Simulation summary

compound & space group & system & measured & theory & remark & valence band maximum below the vacuum level [eV] \\
\hline
Bi2Te2S & R3m & sheet, 3 layers & - & PBE+D3(BJ) & doubtful & 4.17 \\
monoclinic ordered Mg0.25Zn0.75O & Cm & (010) face, d_slab = 8.1 Å & - & DFT (PBEsol) & - & 5.90 \\
monoclinic YInScAlN4 & Cm & (010) face, d_slab = 8.8 Å & - & DFT (PBE) & - & 4.15 \\
ScGe2SbSe5 & - & sheet & - & DFT (r2SCAN) & doubtful & 6.43 \\
monoclinic W2MoS5Se & Cm & 2D form, 2-layer stack & - & PBE+D3(BJ) & doubtful & 4.91 \\
monoclinic ordered Hf0.5Ti0.5O2 & C2/m & (001) face, d_slab = 21.7 Å & - & DFT (PBEsol) & - & 6.85 \\
hexagonal ZrSiC2 & P63mc & (10-10) face, d_slab = 5.7 Å & - & DFT (PBE) & - & 2.71 \\
diamond (carbon) & - & (110) face, 5.0 Å slab, dangling bonds saturated with H & - & DFT (r2SCAN) & - & 3.55 \\
MgZnSe2 & P3m1 & (11-20) surface, 4.1 Å film & - & HSE06@PBE & - & 6.92 \\
orthorhombic ordered Cs0.5Rb0.5CuO2 & Amm2 & (010) face, d_slab = 7.6 Å & - & rSCAN & - & 3.96 \\
chalcopyrite copper gallium diselenide & I-42d & (110) face, d_slab = 4.0 Å & - & r2SCAN+D3(BJ) & - & 5.78 \\
lithium fluoride (LiF) & - & (110) face, d_slab = 12.9 Å & LiF (Fm-3m): ionisation energy = 12.3 eV (approximate; called work function, vacuum level to valence band top) & PBE+D3(BJ) & - & 7.15 \\
monoclinic ordered Bi2S1.5Te1.5 & Cm & (010) face, d_slab = 6.3 Å & - & RPBE+D3 & doubtful: the cell's symmetry or starting geometry may have kept it from a lower structure & 4.83 \\
monoclinic InScAl2O6 & P21/c & (010) face, d_slab = 7.7 Å & - & r2SCAN+rVV10 & - & 6.05 \\
2H-WSSe & P63mc & sheet, 3 layers & - & vdW-DF-cx & doubtful & 4.06 \\
rhombohedral ordered Ga0.2Al0.8P & R3m & (11-20) face, d_slab = 3.9 Å & - & HSE03 & - & 6.32 \\